Calculated properties

DFT (PBEsol) gives a (010) slab of IrTe5 (space group C2/m) (6.1 Å film) a surface formation energy of 0.53 J m⁻². MACE-MPA-0 (machine-learned potential) gives a (010) slab of MgNiSi (space group Pnma) (9.9 Å film) a surface formation energy of 1.28 J m⁻². PET-MAD-S 1.6 (machine-learned potential) gives a (100) slab of TlHfSe2Cl (space group P21/m) (8.2 Å film) a surface formation energy of 0.17 J m⁻². r2SCAN meta-GGA predicts that the (11-20) surface of Mg2SeTe (space group P3m1) (13.2 Å film) has a surface formation energy of 0.37 J m⁻².